{"compound": "Sr2ZrTiO6", "space_group": "I4/m", "system": "at 8 GPa", "method": "PET-OMAD-S (machine-learned potential)", "volume [Å³/atom]": 12.1}